Q: What does hybrid DFT (HSE06) give for rhombohedral Pb4S3Se (space group R-3m, rhombohedral)?
A: The theoretical band gap is 0.74 eV.